DFT results

At the HSE level, a neutral Nb-on-Ru antisite (next to 1 Nb, 3 Ta and 4 Ti) in Ti3Ta2NbRu6 (space group P-3m1) (36-atom cell) shows a near-Fermi-level density of states (DOS, window half-width ≈ 0.4 eV) of 0.421 states/eV per atom.
At the r²SCAN level, a (110) slab of Ti3Ir2Pd (space group P4/mmm) (8.1 Å thick film) shows a near-Fermi-level density of states (DOS, window half-width ≈ 0.2 eV) of 0.918 states/eV per atom.
At the DD-RSH-CAM level, Mn at the Zn position in kesterite-type copper zinc tin sulfide (1-in-4 replacement) shows a calculated largest Eg near the Fermi energy of 1.615 eV, a calculated E_gap (HOMO-LUMO) of 1.615 eV, a total spin moment per cell of 5 Bohr magnetons and a maximum local spin moment of 4.531 Bohr magnetons.
At the r²SCAN level, La at the Y position (3-fold site) in Y5Ir2Sb (space group I4/mcm) (10% La substitution) shows a near-Fermi-level density of states (DOS, window half-width ≈ 0.4 eV) of 0.812 states/eV per atom.
At the HSE03 level, a (110) slab of Cs2GeBr6 (space group Fm-3m) (7.5 Å thick film) shows a calculated bandgap energy of 2.28 eV.
According to LDA, a neutral W vacancy (next to 3 S and 3 Se) in W2Mo3S6Se4 (space group Cm) (30-atom cell, from the pure elements) (remark: doubtful: it includes the strain energy of another functional's geometry) has a formation energy of 5.91 eV.
According to GGA-PBEsol, CdHg2Te3 (space group F222) has a mean atomic volume of 26.7 Å3/atom.
At the r²SCAN level, a slab model of the (101) surface of Ta4PtNi (roughly 8 Å in thickness, outermost Ni sites occupied by Co) shows a near-Fermi-level density of states (DOS, window half-width ≈ 0.2 eV) of 0.859 states/eV per atom.
At the optB88-vdW level, a neutral Ag-site vacancy in Pd6Au2Ag (space group C2/m) (36-atom supercell) shows a near-Fermi-level density of states (DOS, window half-width ≈ 0.4 eV) of 1.315 states/eV per atom.
According to r²SCAN, Na2MgSnSe4 (space group I-4) has an electron effective mass m* of 0.31 m_e.
According to MACE-MPA-0 (machine-learned potential), Ba2CaBiO6 (space group R-3) (remark: without LO-TO splitting) has a highest optical phonon frequency at Γ of 593 cm⁻¹.
According to vdW-DF, a neutral W-site vacancy in V2W2CN3 (space group Fmm2) (24-atom supercell) has a near-Fermi-level density of states (DOS, window half-width ≈ 0.4 eV) of 0.324 states/eV per atom, a spin polarisation of the electronic states near the Fermi level of 8.97 %, a total spin moment per cell of 1.162 Bohr magnetons and a maximum local spin moment of 0.465 Bohr magnetons.
At the r²SCAN level, a (100) slab of VMo8 (space group I4/mmm) (9.3 Å thick film) shows a surface formation energy of 3.48 J/m^2.
According to AM05, Ta2Mo3 (space group R-3m) (remark: doubtful: it includes the strain energy of another functional's geometry) has a ΔEf of -0.17 eV per atom.
At the LDA level, an ultrathin sheet of TiSnS3Se (space group Pm) (1 ML) (remark: doubtful: it includes the strain energy of another functional's geometry) shows a ΔEf of -0.84 eV per atom.
At the HISS level, a (010) slab of CoAl2Si2 (space group C2/m) (3.7 Å thick film) (remark: doubtful: it includes the strain energy of another functional's geometry) shows a surface formation energy of 1.64 J/m^2.